[r2SCAN] Au4GaGe [P2/m]: 450 nm reflectance = 67 %, 550 nm reflectance = 71 %, 633 nm reflectance = 73 %, 650 nm reflectance = 73 %
[r2SCAN] BaSrZn2In2 [P-3m1]: 450 nm reflectance = 41 %, 550 nm reflectance = 53 %, 633 nm reflectance = 64 %, 650 nm reflectance = 64 %